DFT results

crystal; symmetry; functional; result
Fe1 Mo1 O7 Sr3; #107; HSE06; "largest absolute integrated magnetization in any Fe atomic sphere 3.91 μB; largest absolute integrated magnetization in any Mo atomic sphere 0.41 μB; largest absolute integrated magnetization in any O atomic sphere 0.16 μB"
Ni3 O24 P6 Sn2 V1; #146; HSE06; "largest absolute integrated magnetization in any Ni atomic sphere 1.73 μB; largest absolute integrated magnetization in any V atomic sphere 0.79 μB"